## trigonal ordered HfS$_{0.5}$SeTe$_{0.5}$ [P3m1], neutral Te-on-S antisite defect (Te$_\text{S}$), under +1.2% of biaxial strain in the (0001) plane (on the ordered crystal's own axes), 24-atom cell
PBE+D3(BJ) results
DOS near E$_F$ (about ±0.4 eV): 0.172 states/eV per atom

## face-centered cubic cobalt, C substitutional (C$_\text{Co}$), 1 in 27
PBE results
DOS near E$_F$ (about ±0.4 eV): 1.122 states/eV per atom
DOS spin polarization near E$_F$: -62.68 %
net magnetic moment of the simulation cell (spin only): 40.14 Bohr magnetons
maximum spin magnetic moment on a single atom: 1.712 Bohr magnetons

## monoclinic NbTaZr$_4$HfN$_7$ [Cm]
PBE results
DOS near E$_F$ (about ±0.4 eV): 0.337 states/eV per atom
energy of mixing ΔE$_{mix}$ (reference states: HfZr$_4$Nb$_2$N$_7$ and HfZr$_4$Ta$_2$N$_7$, both in space group C2/m): -0.868 meV per atom

## cubic ordered Ta$_{0.75}$Nb$_{0.25}$ [Fm$\bar{3}$m]
PBEsol results
DOS near E$_F$ (about ±0.4 eV): 1.294 states/eV per atom
Γ-point frequency of the computational cell's topmost phonon branch: 191.1 1/cm
mixing enthalpy (reference states: Nb and Ta, both in space group Im$\bar{3}$m): -0.777 meV per atom

## trigonal BiInAuNi$_2$ [P3m1], neutral Ni monovacancy (V$_\text{Ni}$) (next to 3 Au, 2 Bi, 3 In and 3 Ni), 30-atom cell
PBEsol results
DOS near E$_F$ (about ±0.4 eV): 0.457 states/eV per atom

## tetragonal Zr$_2$CN [P4/mmm], neutral Zr monovacancy (V$_\text{Zr}$) (next to 2 C and 4 N), 32-atom cell
PBEsol results
DOS near E$_F$ (about ±0.4 eV): 0.205 states/eV per atom

## tetragonal FeMnRu$_2$La$_4$Si$_4$ [I$\bar{4}$2m]
PBEsol results
DOS near E$_F$ (about ±0.4 eV): 0.805 states/eV per atom
DOS spin polarization near E$_F$: -23.58 %
maximum spin magnetic moment on a single atom: 2.716 Bohr magnetons

## rhombohedral AgFeO$_2$ (silver ferrite) [R$\bar{3}$m], Mn substituting for Fe (Mn$_\text{Fe}$), 14.3% Mn
PBEsol results
DOS near E$_F$ (about ±0.4 eV): 0.601 states/eV per atom
DOS spin polarization near E$_F$: -79.54 %
net magnetic moment of the simulation cell (spin only): 8.42 Bohr magnetons
maximum spin magnetic moment on a single atom: 2.415 Bohr magnetons

## rhombohedral IrSeTe [R3], P substituting for Te (P$_\text{Te}$) (site 2 of 2), 1 in 8
PBE results
DOS near E$_F$ (about ±0.4 eV): 0.606 states/eV per atom

## orthorhombic MoW$_2$Si$_6$ [Fmmm]
LDA results
DOS near E$_F$ (about ±0.4 eV): 0.134 states/eV per atom

## orthorhombic VTiO$_4$ [Cmmm]
PBEsol results
DOS near E$_F$ (about ±0.4 eV): 0.432 states/eV per atom
DOS spin polarization near E$_F$: 86.29 %
maximum spin magnetic moment on a single atom: 0.916 Bohr magnetons

## monoclinic NiCoTiSi$_6$ [Cm], Ag substituting for Ni (Ag$_\text{Ni}$), 1 in 4
LDA results
DOS near E$_F$ (about ±0.4 eV): 0.304 states/eV per atom

## NbWS4, sheet
r²SCAN+SOC results
DOS near E$_F$ (about ±0.4 eV): 0.396 states/eV per atom

## Y3Ag3PbSi2 [P-6]
LDA results
remark: doubtful: the average over energy may be far from the value at the Fermi level itself, and can even change the other way
DOS near E$_F$ (about ±0.4 eV): 0.239 states/eV per atom

## monoclinic W$_2$TaSi$_6$ [C2/m]
PBEsol results
DOS near E$_F$ (about ±0.4 eV): 0.224 states/eV per atom

## monoclinic ordered Hf$_{1.5}$Ti$_{1.5}$CN$_2$ [Cm], neutral C monovacancy (V$_\text{C}$) (next to 2 Hf and 4 Ti), 36-atom cell
PBEsol results
DOS near E$_F$ (about ±0.4 eV): 0.321 states/eV per atom